{"formula": "monoclinic As1 Ge2 S2", "sg": "C2/m, No. 12", "xc": "r2SCAN+rVV10", "remark": "elastically unstable", "elastic stiffness C46 [GPa]": 6.0}
{"formula": "Li2ScBr5", "sg": "Cm", "xc": "r2SCAN+rVV10", "electron effective mass along a direction 11° from [10−1] [m₀]": 3.5, "electron effective mass along a direction 20° from [101] [m₀]": 5.5, "conduction-band effective mass along b [m₀]": 20}
{"formula": "Li2PbHgF8", "sg": "C2/m", "xc": "r²SCAN", "6s-projected electron count per Pb site in the occupied bands": 0.8, "DOS-weighted average of E − E_VBM over occupied Pb 6s states [eV]": -7.22, "6p-projected electron count per Pb site in the occupied bands": 0.7, "DOS-weighted average of E − E_VBM over occupied Pb 6p states [eV]": -4.01, "5d-projected electron count per Hg site in the occupied bands": 9.9, "DOS-weighted average of E − E_VBM over occupied Hg 5d states [eV]": -3.81}
{"formula": "LaCuSi", "sg": "P-6m2", "xc": "r²SCAN", "d_NN(Cu–Si) [Å]": 2.41, "d_NN(La–Cu) [Å]": 3.22}
{"formula": "orthorhombic Am1 B1 O3", "sg": "Pnma, No. 62", "xc": "r²SCAN", "m_e*[001] [m₀]": 3.9, "conduction-band effective mass along b [m₀]": 6.5}
{"formula": "triclinic F1 Se1", "sg": "P1, No. 1", "xc": "r2SCAN+rVV10", "conduction-band density-of-states effective mass [m₀]": 1.6, "conduction band effective density of states N_c at 300 K [cm^-3]": 5e+19, "splitting between the lowest and second-lowest conduction bands [eV]": 0.41, "hole effective mass m_p* [m₀]": 2.5, "hole DOS mass m_dh [m₀]": 5.3, "effective density of states in the valence band at 300 K [cm^-3]": 3.1e+20}
{"formula": "monoclinic Na1 S4 Ti1 V1", "sg": "Cm, No. 8", "xc": "r²SCAN", "hydrostatic pressure coefficient of the energy gap [meV/GPa]": -37.3, "computed band gap volume deformation potential [eV]": 1.50, "computed direct band gap deformation potential ∂E_g,dir/∂ln V [eV]": 1.26, "logarithmic derivative of the magnetic moment with respect to volume": 0.11, "bulk modulus under hydrostatic loading [GPa]": 40.2}
{"formula": "orthorhombic Al9 Ni2 Y3", "sg": "Immm, No. 71", "xc": "r²SCAN", "Im ε_inter at ħω = 3 eV": 18, "Im ε_inter at ħω = 5 eV": 8.8}